Calculated properties

Task: estimate the TM result for a Sn(C) center (next to 1 Si and 3 W) in trigonal WSi2C3 [#156] (16.7% Sn).
Answer: electronic DOS in a window of about ±0.4 eV centered on the Fermi energy 0.347 states/eV per atom